Calculated properties

compound	space group	case	method	remark	result
hydroxylated monoclinic HfO2(-111) surface (2.3 terminal OH/nm², 2.3 bridging OH/nm²)	-	O atom (in H3OSi; bonded to H and Si, and to Hf of the surface) of the adsorbed product of the step O-SiH2(NHtBu)* + H2O → O-SiH2(OH)* + tBuNH2 (earlier: SiH2(NHtBu)2 binds at O-H and loses NHtBu as tBuNH2), θ = 0.76 nm⁻²	PBEsol ΔSCF on r²SCAN+rVV10 geometries	not checked against measurements; the product may have lower forms	O 1s binding energy shift relative to O bonded to 2 H in gas-phase H2O -2.00 eV
a-GaZnO (Ga:Zn = 5:1)	-	O atom (neighbours Ga at 1.86 Å (which has 4 O), Ga at 1.90 Å (5 O), Ga at 1.99 Å (5 O)), non-defective cell, melt-quench realization 5	HSE06 ΔSCF on r²SCAN geometries	not checked against measurements; a learned potential made the glass	O 1s core-level shift (CLS) from the mean O binding energy in the pristine film 0.26 eV
W(001)/o-Hf0.5Zr0.5O2/W(001) capacitor with an excess of 6.0 O/nm²	-	O atom (bonded to 2 W at 2.02 to 2.12 Å, 1 Zr at 2.17 Å and 1 La at 2.49 Å; bonded to the added La; 1.4 Å outside the electrode's outer plane that the polarization points towards) at La on Zr's site (2.7 Å into the orthorhombic Hf0.5Zr0.5O2 from the electrode's outer plane that the polarization points towards) in a stack	r²SCAN ΔSCF	atoms' shifts narrowly missed their lab check; one small model of the interface; the stack has a lower, rebuilt form; includes a wider rearrangement of the stack	O 1s BE shift vs. the same atom without the defect -0.45 eV
a-GaZnO (Ga:Zn = 1:2)	-	O atom (neighbours Ga at 1.92 Å (which has 4 O), Zn at 1.99 Å (4 O), Zn at 2.00 Å (4 O), Zn at 2.01 Å (4 O)), non-defective cell, melt-quench realization 7	r²SCAN ΔSCF	not checked against measurements; a learned potential made the glass	O 1s core-level shift (CLS) from the mean O binding energy in the pristine film 0.19 eV
Ga2O3 in the amorphous state	-	O atom (neighbours Ga at 1.86 Å (which has 5 O), Ga at 1.86 Å (4 O), Ga at 1.89 Å (5 O)), non-defective cell, melt-quench realization 8	HSE06 ΔSCF on r²SCAN geometries	not checked against measurements; a learned potential made the glass	O 1s core-level shift (CLS) from the mean O binding energy in the pristine film -0.18 eV
amorphous In-Zn oxide (In:Zn = 5:1)	-	O atom (neighbours Zn at 1.92 Å (which has 4 O), In at 2.05 Å (5 O), In at 2.12 Å (5 O); 2.47 Å from the defect) at an O vacancy (charge +2; the missing O was bonded to 3 In; nearest metals In at 2.2 Å, In at 2.4 Å, In at 2.7 Å, Zn at 2.9 Å and In at 3.4 Å)	HSE06 ΔSCF on r²SCAN geometries	not checked against measurements; a learned potential made the glass; without the cell's charged background, about 0.2 eV higher per unit of positive charge	O 1s core-level shift (CLS) from the mean O binding energy in the pristine film 0.36 eV
HfO2 (monoclinic, (001) orientation) on SiO2 (amorphous)	-	O atom (bonded to 4 Hf at 2.10 to 2.24 Å; 3.1 Å from the defect's centre; 2.6 Å into the monoclinic HfO2 from the interface) at an O vacancy (charge +2; 0.8 Å into the monoclinic HfO2 from the interface) in a stack	HSE06 ΔSCF	atoms' shifts narrowly missed their lab check; one small model of the interface	O 1s BE shift vs. the same atom without the defect 0.89 eV
bilayer of a-HfO2 on top of a-InGaZnO4	-	O atom (bonded to 3 Hf at 2.06 to 2.12 Å; 3.3 Å from the defect's centre; 1.8 Å into the amorphous HfO2 from the interface) at interstitial O (charge -2; 1.1 Å into the amorphous InGaZnO4 from the interface) in a stack	r²SCAN ΔSCF on HSE06 geometries	atoms' shifts narrowly missed their lab check; one small model of the interface; includes a wider rearrangement of the stack; atoms move off their sites	O 1s core-level shift with respect to the mean binding energy in the interior of a-HfO2 without the defect -0.38 eV
Ru(0001), with a quarter layer of O in hcp hollows (2×2)	-	O atom (bonded to C, and to Ru of the surface; accepting an H bond from O) of intact adsorbed 2,2,6,6-tetramethyl-3,5-heptanedione (enol), coverage 0.57 per nm²	RPBE ΔSCF on r²SCAN+rVV10 geometries	not checked against measurements	core-level O 1s binding-energy shift (relative to O bonded to C in gaseous Hthd, after adding the adsorbate-free surface's work function) -0.65 eV
non-crystalline InGaZnO4 formed by cooling at 270 kelvin per picosecond	-	O atom (neighbours Ga at 1.85 Å (which has 2 O), Ga at 1.92 Å (5 O), In at 2.16 Å (6 O); 2.54 Å from the defect) at an O vacancy with one H 2.7 Å away (charge -1; as H on metal; the missing O was bonded to 1 In, 1 Ga and 1 Zn; the metals nearest to the vacant site are In at 1.3 Å, Ga at 1.6 Å, Zn at 2.7 Å, In at 3.1 Å and Ga at 3.4 Å)	HSE06 ΔSCF on r²SCAN geometries	not checked against measurements; a learned potential made the glass; metals trap two of the electrons, and in HSE06 such forms are almost never as stable as charge +1; without the cell's charged background, about 0.2 eV higher per unit of positive charge	O 1s core-level shift (CLS) from the mean O binding energy in the pristine film 0.05 eV
amorphous SiO2 with 4.1 OH per nm²	-	O atom (in C8H20HfO4; bonded to C and Hf; one of 3 alike) of reacted Hf(OEt)4 (split into C6H15HfO3 (on O) and C2H5O (on Si)), coverage 0.34 per nm²	r²SCAN ΔSCF on r²SCAN+rVV10 geometries	not checked against measurements; one small patch, and a learned potential made the glass; the surface is metastable, as it has a lower form; other products may be lower	core-level O 1s binding-energy shift (relative to O bonded to C and Hf in gaseous Hf(OEt)4, a mean over 4 such atoms) -0.34 eV; initial-state part of the O 1s shift (relative to O bonded to C and Hf in gaseous Hf(OEt)4, a mean over 4 such atoms) 0.24 eV; final-state (screening) part of the O 1s shift (relative to O bonded to C and Hf in gaseous Hf(OEt)4, a mean over 4 such atoms) -0.58 eV
amorphous In-Ga-Zn oxide (In:Ga:Zn = 2:1:2)	-	O atom (of a hydroxyl; neighbours In at 2.12 Å (which has 6 O), In at 2.17 Å (5 O); H at 0.970 Å; 0.97 Å from the defect) at interstitial H (charge -1; as a hydroxyl; nearest metals In at 2.6 Å, In at 2.6 Å, Zn at 2.8 Å, In at 2.9 Å and Zn at 3.1 Å)	r²SCAN ΔSCF	a learned potential made the glass; it may ionize in a larger cell; metals trap two of the electrons, and in HSE06 such forms are almost never as stable as charge +1; without the cell's charged background, about 0.2 eV higher per unit of positive charge	O 1s core-level shift (CLS) from the mean O binding energy in the pristine film 1.38 eV
hydroxylated hexagonal La2O3(0001) (10.0 OH/nm²)	-	surface O atom (bonded to 2 H and La; donating an H bond to O; 0.1 Å above the adsorbate-free surface's top heavy atom) beside intact adsorbed acetylacetone (enol), θ = 0.83 nm⁻²	HSE06 ΔSCF on r²SCAN+rVV10 geometries	its lab check passed, but had no case like this; one of several forms of this termination; the surface is metastable, as it has a lower form; the substrate's O line converged slowly; at best metastable, as a reacted form is lower; a bond of the surface opens; a little less sure, as it converged slowly	ΔBE(O 1s) vs. the substrate peak 4.95 eV
cubic yttrium oxide	Ia-3, No. 206	substitutional Ge impurity at the Y site next to a substitutional Ge impurity at the Y site, charge -2, on the Y site with 6 O at 2.25 to 2.33 Å and the Y site with 6 O at 2.28 Å, atom: O with 1 Ge at 1.86 Å and 2 Y at 2.18 to 2.44 Å, 1.9 Å from the defect	PBEsol ΔSCF on r²SCAN geometries	such values missed their lab check	O 1s core-level shift (CLS) referenced to the ideal bulk crystal -0.88 eV
amorphous In-Zn oxide (In:Zn = 2:1)	-	O atom (neighbours In at 2.06 Å (which has 5 O), In at 2.09 Å (6 O), In at 2.15 Å (6 O)), defect-free, quenched sample 7	r²SCAN ΔSCF	not checked against measurements; a learned potential made the glass	O 1s core-level shift (CLS) from the mean O binding energy in the pristine film -0.14 eV
quartz-type germanium dioxide	-	substitutional Y impurity at the Ge site, charge -1, atom: O with 1 Ge at 1.70 Å and 1 Y at 2.11 Å, 2.1 Å from the defect	PBEsol ΔSCF on r²SCAN geometries	such values missed their lab check	O 1s core-level shift (CLS) referenced to the ideal bulk crystal -2.12 eV
a-SiO2/a-InGaZnO4 stack (model 2)	-	O atom (bonded to 2 Si at 1.72 to 1.73 Å and 1 In at 2.19 Å; 4.6 Å from the defect's centre; 0.3 Å into the amorphous SiO2 from the interface) at an O vacancy (charge +2; 2.9 Å into the amorphous SiO2 from the interface) in a stack	r²SCAN ΔSCF on HSE06 geometries	atoms' shifts narrowly missed their lab check; one small model of the interface; includes a wider rearrangement of the stack; atoms move off their sites; includes this model's interface dipole; not converged with the cell's size	O 1s core-level shift with respect to the mean binding energy in the interior of a-InGaZnO4 without the defect 3.44 eV
ordered Hf0.5Zr0.5O2	Pc, No. 7	substitutional Al impurity at the Hf site next to a substitutional Si impurity at the Hf site, polar orthorhombic phase, Hf and Zr in alternate (001) planes, charge -1, atom: O with 1 Si at 1.66 Å, 1 Al at 1.88 Å and 1 Zr at 2.28 Å, 1.7 Å from the defect	r²SCAN ΔSCF	such values missed their lab check	O 1s binding energy shift with respect to the corresponding site in the pristine bulk 0.88 eV; O 1s core-level binding energy shift relative to the average over O sites in the perfect crystal 0.66 eV; initial-state contribution to the O 1s core-level shift relative to the same site in the perfect crystal 0.25 eV; ΔEB(O 1s) due to final-state effects (vs. the same site in the pristine host) 0.63 eV
amorphous Al2O3 between Mo(110) electrodes with 6.2 more O per nm²	-	O atom (bonded to 1 B at 1.37 Å and 1 Al at 1.77 Å with an angle of 119°; bonded to the added B; 2.5 Å into the amorphous Al2O3 from the electrode's outer plane) at interstitial B (1.2 Å outside the electrode's outer plane) in a stack	r²SCAN ΔSCF	atoms' shifts narrowly missed their lab check; one small model of the interface; the stack has a lower, rebuilt form; includes a wider rearrangement of the stack; atoms move off their sites; the shift's zero is unsure by a few tenths of an eV	O 1s XPS chemical shift from the mean binding energy 3–5.5 Å from the metal electrode in defect-free amorphous Al2O3 -0.63 eV
bilayer of a-Al2O3 on top of a-SiO2	-	O atom (bonded to 3 Al at 1.78 to 1.84 Å; 2.5 Å from the defect's centre; 5.3 Å into the amorphous Al2O3 from the interface) at an O vacancy (charge 0; 5.2 Å into the amorphous Al2O3 from the interface) in a stack	PBEsol ΔSCF on HSE06 geometries	atoms' shifts narrowly missed their lab check; one small model of the interface	O 1s BE shift vs. the same atom without the defect -0.26 eV; initial-state contribution to the O 1s core-level shift relative to the same atom without the defect 0.05 eV; final-state contribution to the O 1s core-level shift relative to the same atom without the defect -0.31 eV
ZrSiO4	I41/amd	F on O's site next to a vacancy of O, charge +3, atom: O with 2 Si at 1.69 to 1.72 Å and 2 Zr at 2.38 to 2.53 Å, 1.7 Å from the defect	r²SCAN ΔSCF	such values missed their lab check	O 1s core-level shift (CLS) referenced to the ideal bulk crystal 2.91 eV; initial-state O 1s binding-energy shift with respect to the pristine crystal 2.67 eV; final-state term of the O 1s CLS (referenced to the defect-free bulk) 0.24 eV
amorphous Al2O3 on amorphous InGa3Zn2O8	-	O atom (bonded to 1 H at 1.00 Å and 2 Al at 1.78 to 1.86 Å; bonded to the added H; 1.9 Å into the amorphous Al2O3 from the interface) at an O vacancy with added 2 H (charge +4; 0.4 Å into the amorphous Al2O3 from the interface) in a stack	HSE06 ΔSCF	atoms' shifts narrowly missed their lab check; one small model of the interface; includes a wider rearrangement of the stack; an unsure alignment; the passivant doesn't stay bonded at the defect	O 1s core-level shift with respect to the mean binding energy in the interior of a-Al2O3 without the defect 2.41 eV
a-InGaO (In:Ga = 1:2)	-	O atom (neighbours Ga at 1.78 Å (which has 4 O), In at 2.11 Å (5 O), In at 2.15 Å (6 O); 2.78 Å from the defect) at an O vacancy holding one H (charge +1; as H on metal; the missing O was bonded to 3 Ga; nearest metals Ga at 1.6 Å, Ga at 2.8 Å, Ga at 2.9 Å, In at 3.1 Å and Ga at 3.5 Å)	HSE06 ΔSCF on r²SCAN geometries	not checked against measurements; a learned potential made the glass; without the cell's charged background, about 0.2 eV higher per unit of positive charge	O 1s core-level shift (CLS) from the mean O binding energy in the pristine film -0.65 eV
non-crystalline In–Ga–Zn oxide with [In]:[Ga]:[Zn] = 1:3:2	-	hydroxyl's O at an O vacancy holding two H (charge +2)	HSE06 ΔSCF on r²SCAN geometries	a learned potential made the glass; without the cell's charged background, about 0.2 eV higher per unit of positive charge; some sites include a lasting rearrangement of the glass	mean shift in O 1s core-electron binding energy (ΔCEBE) across 8 sites, measured from the oxygen average in the defect-free film 1.56 eV; Eb(O 1s, lowest of 8 sites) − Eb(O 1s, defect-free film mean) 0.76 eV; O 1s chemical shift with respect to the average O 1s binding energy in the defect-free film, highest of 8 sites 2.38 eV
non-crystalline In–Ga–Zn oxide with [In]:[Ga]:[Zn] = 2:3:1	-	O atom (neighbours Ga at 1.81 Å (which has 4 O), Ga at 1.87 Å (4 O), Zn at 1.92 Å (4 O); 2.65 Å from the defect) at an O vacancy (charge 0; the missing O was bonded to 1 In, 2 Ga and 1 Zn; nearest metals In at 1.6 Å, Ga at 1.7 Å, Ga at 2.3 Å, Zn at 2.8 Å and Ga at 3.4 Å)	HSE06 ΔSCF on r²SCAN geometries	not checked against measurements; a learned potential made the glass	O 1s core-level shift (CLS) from the mean O binding energy in the pristine film 0.64 eV
non-crystalline In–Ga–Zn oxide with [In]:[Ga]:[Zn] = 2:1:3	-	O atom (neighbours Zn at 2.00 Å (which has 4 O), In at 2.05 Å (5 O), In at 2.13 Å (6 O), Zn at 2.18 Å (5 O)), non-defective cell, melt-quench realization 6	HSE06 ΔSCF on r²SCAN geometries	not checked against measurements; a learned potential made the glass	O 1s core-level shift (CLS) from the mean O binding energy in the pristine film -0.28 eV
a-InZnO (In:Zn = 1:1)	-	O atom (of those within 4 Å) whose 1s level changes most at an O vacancy holding one H (charge -1; with two electrons trapped on metals)	HSE06 ΔSCF on r²SCAN geometries	not checked against measurements; a learned potential made the glass; without the cell's charged background, about 0.2 eV higher per unit of positive charge; most sites may ionize in a larger cell; some sites aren't minima in HSE06; most sites are probably less stable than at charge +1	mean shift in O 1s core-electron binding energy (ΔCEBE) across 18 sites, measured from the oxygen average in the defect-free film -0.37 eV; Eb(O 1s, lowest of 18 sites) − Eb(O 1s, defect-free film mean) -1.53 eV; O 1s chemical shift with respect to the average O 1s binding energy in the defect-free film, highest of 18 sites 0.32 eV; O 1s XPS binding energy shift from the oxygen average of the defect-free film, mean of the 8 sites coordinated to 2 In and 2 Zn -0.36 eV; O 1s XPS binding energy shift from the oxygen average of the defect-free film, mean of the 3 sites coordinated to 3 In and 1 Zn -0.10 eV; O 1s XPS binding energy shift from the oxygen average of the defect-free film, mean of the 4 sites coordinated to 1 In and 3 Zn -0.56 eV
amorphous In-Ga oxide (In:Ga = 1:5)	-	O atom (neighbours Ga at 1.84 Å (which has 4 O), Ga at 1.84 Å (4 O), Ga at 1.96 Å (5 O); 2.37 Å from the defect) at an O vacancy (charge +2; the missing O was bonded to 3 Ga; nearest metals Ga at 2.1 Å, Ga at 2.3 Å, Ga at 2.7 Å, Ga at 2.7 Å and Ga at 3.8 Å)	HSE06 ΔSCF on r²SCAN geometries	not checked against measurements; a learned potential made the glass; without the cell's charged background, about 0.2 eV higher per unit of positive charge	O 1s core-level shift (CLS) from the mean O binding energy in the pristine film 0.58 eV
uncovered (100) face of copper	-	O atom (bonded to H and C, and to 2 Cu of the surface) of intact adsorbed iPrOH, θ = 0.99 nm⁻²	PBEsol ΔSCF on r²SCAN+rVV10 geometries	not checked against measurements	core-level O 1s binding-energy shift (relative to O bonded to H and C in gaseous iPrOH, after adding the adsorbate-free surface's work function) -0.54 eV
amorphous HfO2 between Ti3AlC(001) electrodes	-	O atom (bonded to 1 Ti at 1.95 Å and 3 Hf at 2.03 to 2.70 Å; 2.8 Å from the defect's centre; 1.9 Å into the amorphous HfO2 from the electrode's outer plane) at interstitial N (0.3 Å outside the electrode's outer plane) in a stack	PBEsol ΔSCF on r²SCAN geometries	atoms' shifts narrowly missed their lab check; one small model of the interface; the stack's own moments are left out; the shift's zero is unsure by a few tenths of an eV	O 1s XPS chemical shift from the mean binding energy 3–5.5 Å from the metal electrode in defect-free amorphous HfO2 -0.21 eV; initial-state binding-energy shift ΔE_init of O 1s w.r.t. the site average in pristine a-HfO2 at a distance of 3 to 5.5 Å from the metal -0.05 eV; core-hole screening contribution to the O 1s binding energy shift, referenced to the average over sites 3–5.5 Å from the metal in defect-free a-HfO2 -0.16 eV
amorphous Al2O3 film with W(110) top and bottom electrodes and 6.2 × 10¹⁴ cm⁻² of extra oxygen	-	O atom (bonded to 3 Al at 1.78 to 1.92 Å; 2.5 Å from the defect's centre; 3.7 Å into the amorphous Al2O3 from the electrode's outer plane) at an O vacancy (1.4 Å outside the electrode's outer plane) in a stack	r²SCAN ΔSCF	atoms' shifts narrowly missed their lab check; one small model of the interface; the stack has a lower, rebuilt form; the shift's zero is unsure by a few tenths of an eV	O 1s XPS chemical shift from the mean binding energy 3–5.5 Å from the metal electrode in defect-free amorphous Al2O3 -0.05 eV
SiO2 on Si(110)	-	O atom (bonded to 2 Si at 1.63 to 1.65 Å with an angle of 124°; 2.6 Å from the defect's centre; 5.9 Å into the amorphous SiO2 from the interface) at an O vacancy (charge 0; 3.4 Å into the amorphous SiO2 from the interface) in a stack	PBEsol ΔSCF on HSE06 geometries	atoms' shifts narrowly missed their lab check; one small model of the interface	O 1s core-level shift with respect to the mean binding energy in the interior of a-SiO2 without the defect -0.25 eV; O 1s core-level shift in the initial-state approximation, relative to the average for atoms inside the amorphous SiO2 in the absence of the defect 0.03 eV; O 1s final-state shift, referenced to the mean peak position in the interior of the pristine amorphous SiO2 -0.28 eV